Q: What does PBEsol on HSE06 bands with spin–orbit coupling give for trigonal Ge₂Si (P3̄m1, #164) (-1.5% biaxial strain in the (0001) plane)?
A: The electron mobility at 300 K (normal to the strained plane) is 1102 cm²/(V s).

Task: estimate the PBEsol on HSE06 bands with spin–orbit coupling result for rhombohedral ordered AlP₀.₅Sb₀.₅ (R3m, #160) (+2.4% biaxial strain in the (0001) plane) (remark: doubtful).
Answer: electron mobility at 300 K (normal to the strained plane) 1247 cm²/(V s) and hole mobility at 300 K (normal to the strained plane) 128.1 cm²/(V s)

Task: estimate the PBEsol on HSE06 bands with spin–orbit coupling result for trigonal GaBP₂ (P3m1, #156) (+2.4% biaxial strain in the (10-10) plane) (remark: doubtful).
Answer: electron mobility at 300 K (normal to the strained plane) 342.2 cm²/(V s)

Q: What does PBEsol on HSE06 bands with spin–orbit coupling give for tetragonal ordered Sc₀.₅In₀.₅N (P4/nmm, #129)?
A: The electron mobility at 300 K (normal to the strained plane) is 0.001 cm²/(V s), the hole mobility at 300 K (along c) is 2.916 cm²/(V s) and the hole mobility at 300 K (normal to the strained plane) is 2.916 cm²/(V s).

In experiments on GaP0.5As0.5 (alloy, F-43m), the electron mobility is 250 cm²/(V s) (single crystal, film, 1.5e+17 carriers per cm³, 300 K, epitaxial, n-type, Se, Te or Sn doped).
Task: estimate the PBEsol on HSE06 bands with spin–orbit coupling result for CuPt-ordered GaP₀.₅As₀.₅ (R3m, #160) (+0.5% biaxial strain in the (0001) plane) (remark: doubtful).
Answer: electron mobility at 300 K (normal to the strained plane) 1133 cm²/(V s) and hole mobility at 300 K (normal to the strained plane) 181.8 cm²/(V s)

Q: What does PBEsol on HSE06 bands with spin–orbit coupling give for AlBN2 (Pm) (+0.75% biaxial strain in the (100) plane) (remark: doubtful)?
A: The electron mobility at 300 K (normal to the strained plane) is 89.45 cm²/(V s).